tetragonal Zr₄CP₄ (space group I4/mmm) was studied in SevenNet-0 (machine-learned potential) (remark: without LO-TO splitting), where its top zone-centre optical mode equals 364 cm^-1.